First-principles data

crystal	space group	functional	result
orthorhombic Sc₄NS₃	Cmmm	DFT (r2SCAN)	elastic stiffness C11 217 GPa; elastic stiffness C12 56.8 GPa; elastic stiffness C13 86.0 GPa; elastic stiffness C22 250 GPa; elastic stiffness C23 43.6 GPa; elastic stiffness C33 234 GPa
C10H4O9Sr2	C2/c	r2SCAN+rVV10	elastic stiffness C44 13.4 GPa; elastic stiffness C55 17.1 GPa; elastic stiffness C66 31.0 GPa; elastic stiffness C15 -21.9 GPa; elastic stiffness C25 -5.5 GPa; elastic stiffness C35 -4.0 GPa
triclinic Cu₂Mn₃Sn(PO₄)₆	P1	r2SCAN+U	elastic stiffness C44 59.5 GPa; elastic stiffness C55 51.3 GPa; elastic stiffness C66 45.3 GPa; elastic stiffness C14 -7.9 GPa; elastic stiffness C15 0.4 GPa; elastic stiffness C16 13.8 GPa
monoclinic CaNb₂O₆	C2/m	DFT (r2SCAN)	elastic stiffness C44 52.5 GPa; elastic stiffness C55 68.1 GPa; elastic stiffness C66 46.4 GPa; elastic stiffness C15 23.2 GPa; elastic stiffness C25 5.2 GPa; elastic stiffness C35 -5.4 GPa
wurtzite BP	-	DFT (r2SCAN)	elastic stiffness C11 427 GPa; elastic stiffness C12 56.9 GPa; elastic stiffness C13 20.3 GPa; elastic stiffness C33 478 GPa; elastic stiffness C44 144 GPa
monoclinic Co₂P	Pm	DFT (r2SCAN)	elastic stiffness C11 355 GPa; elastic stiffness C12 145 GPa; elastic stiffness C13 198 GPa; elastic stiffness C22 335 GPa; elastic stiffness C23 144 GPa; elastic stiffness C33 356 GPa
orthorhombic NbZnAl	Imma	DFT (r2SCAN)	elastic stiffness C11 325 GPa; elastic stiffness C12 80.2 GPa; elastic stiffness C13 81.3 GPa; elastic stiffness C22 313 GPa; elastic stiffness C23 60.6 GPa; elastic stiffness C33 324 GPa
monoclinic ZnAl₂Se₂S₂	C2	DFT (r2SCAN)	elastic stiffness C11 102 GPa; elastic stiffness C12 38.5 GPa; elastic stiffness C13 11.6 GPa; elastic stiffness C22 74.0 GPa; elastic stiffness C23 37.2 GPa; elastic stiffness C33 86.6 GPa